Calculated properties

We ran r2SCAN+rVV10 on BiPtTe [#156] and found that its Vzz(Pt) is 6.98 ×10²¹ V/m² and its Pt-site field-gradient asymmetry parameter is 0.00.
We ran r2SCAN on V6CrSn [Pm-3] and found that its Weiss constant θ is 178 K.
We ran r2SCAN on RbHB2P2O9 [P21/c] (at 300 K) and found that its Γ_4ph as a percentage of Γ_total for heat-carrying phonons is 10 and its percentage contribution of tunneling to thermal conductivity is 37.
When the 193Ir Mössbauer spectrum of UIr2Si2 [I4/mmm] is calculated with r2SCAN, the QS(Ir) is -1.46 mm/s, the Vzz(Ir) is -9.47 ×10²¹ V/m² and the Ir-site field-gradient asymmetry parameter is 0.00.
We ran r2SCAN+rVV10 on CdGa4Sb4Se [R3m] and found that its phonon free energy at 200 K is -4 meV per atom.
When Ir-193 Moessbauer spectrometry of IrZn2Ga [#194] is calculated with r2SCAN, the QS(Ir) is -2.41 mm/s, the Vzz(Ir) is -15.6 ×10²¹ V/m² and the Ir-site field-gradient asymmetry parameter is 0.00.
We ran r2SCAN on Hf6AuAs2 [#189] and found that its Vzz(Au) is 10.2 ×10²¹ V/m², its Au-site field-gradient asymmetry parameter is 0.00, its magnitude of the Au quadrupole coupling constant is 134 MHz and its position of the highest-frequency peak in the gold NQR spectrum is 67.2 MHz.
When Cl replacing O (ClO) in palmierite-type Ba3(PO4)2 (6c site at fractional coordinates (0, 0, 0.33), growth optimized for forming this defect) is calculated with r2SCAN with HSE06 band edges (remark: further charges may be stable), the defect formation energy of the +1 charge state for EF at the valence band edge is -1.10 eV.